DFT results

1. cubic ordered MgSe0.75S0.25 (Pm-3m), shear strain of +2.4% between the [001] and [110] directions: PBE (remark: without LO-TO splitting) top optical phonon 229 cm⁻¹